DFT results

- wurtzite ZnO(0001) hydroxylated with 5.6 bridging OH per nm², after adsorption of 7.4 HCl per nm², 1.08 nm² cell: r2SCAN+rVV10 (remark: a rebuilt layer, which a real surface needn't reach; from a provisional projection; the polar slab has an unscreened field) mean ICOHP of the intact O–Zn back bonds before modification, for surface O bonded to 1 H of the added atoms -2.04 eV, final-state average ICOHP of the unbroken back bonds to Zn of surface O atoms having 1 added H neighbours -1.62 eV